## the gas-phase ligand exchange WO(CH3)Cl3 + Al(CH3)3 → WO(CH3)2Cl2 + Al(CH3)2Cl
ωB97X-D3(BJ) results
W-C distance (new bond in the first product): 2.15 Å
W-C Mayer bond order (new bond in the first product): 1.02
Hirshfeld charge on the W in the first product: 0.70 e
Al-Cl distance (new bond in the second product): 2.11 Å
Al-Cl Mayer bond order (new bond in the second product): 1.14
Hirshfeld charge on the Al in the second product: 0.58 e